Simulation summary

At the RPBE on rescaled r2SCAN geometries level, interstitial Br in Mo in Im-3m (under 1 bar each of HBr and H2, if no compound forms) (remark: not checked against measurements; the small cell strains the interstitial, raising its energy) shows a log₁₀ solubility of Br (Br/host atomic ratio) at 100 °C of -126.2, a log₁₀ solubility of Br (Br/host atomic ratio) at 400 °C of -71.9 and a log₁₀ solubility of Br (Br/host atomic ratio) at 800 °C of -46.7.
At the r2SCAN+rVV10 on rescaled r2SCAN geometries level, bromine at an interstitial site in iridium (Ir) in Fm-3m, #225 (in equilibrium with HBr and H2 at 1 bar each, compound phases excluded) (remark: not checked against measurements; the small cell strains the interstitial, raising its energy) shows a log₁₀ solubility of Br (Br/host atomic ratio) at 100 °C of -162.3, a log₁₀ solubility of Br (Br/host atomic ratio) at 400 °C of -92.5 and a log₁₀ solubility of Br (Br/host atomic ratio) at 800 °C of -60.1.
According to PBEsol on rescaled r2SCAN geometries, Br trapped at a vacancy in Rh in Fm-3m (vacancies in equilibrium, under 1 bar each of HBr and H2, if no compound forms) (remark: not checked against measurements) has a log₁₀ solubility of Br (Br/host atomic ratio) at 100 °C of -49.2, a log₁₀ solubility of Br (Br/host atomic ratio) at 400 °C of -29.1 and a log₁₀ solubility of Br (Br/host atomic ratio) at 800 °C of -19.6.